Calculated properties

formula  symmetry  functional  remark  maximum zone-center phonon frequency (no LO-TO splitting) [cm⁻¹]
Fe3 Ir1 N1  Pm-3m, #221  PET-OMat-S (machine-learned potential)  without LO-TO splitting  521